First-principles data

cyclo[C(CH3)(O)CHCHCHCH]* dissociating to (MeCp)* + O* on rhodium(100); RPBE//rev-vdW-DF2; ETS − EIS, with the adsorbed reactant as initial state: 0.73 eV